First-principles data

DFT (r2SCAN) run on MgHf3Zn2Al18 [Pmm2] finished: energy of formation = -0.20 eV per atom
DFT (r2SCAN) run on Cs4Ba4Ni11Cu5SiAs15 [P1] finished: energy of formation = -0.52 eV per atom